Simulation summary

Crystal	Symmetry	System	Theory	Remark	Result
Ca4ScGa5O13	I-4	-	r²SCAN	doubtful: the cells may differ in a second way, such as a distortion that only some of them made, so their differences needn't come from the stated change	orientationally averaged electronic relative permittivity ε_r,∞ 3.014
rhombohedral cadmium metastannate	-	+0.75% uniaxial strain along [11-20]	PBEsol	doubtful	orientationally averaged electronic relative permittivity ε_r,∞ 5.022; orientationally averaged refractive index in the long-wavelength limit 2.241
AlInSSe2	Cc	-	PBEsol	-	orientationally averaged electronic relative permittivity ε_r,∞ 6.514; orientationally averaged refractive index in the long-wavelength limit 2.552
Ba2SrAl2MoO9	P-3m1	-	r²SCAN+D3(BJ)-ATM	-	orientationally averaged electronic relative permittivity ε_r,∞ 4.677; orientationally averaged refractive index in the long-wavelength limit 2.163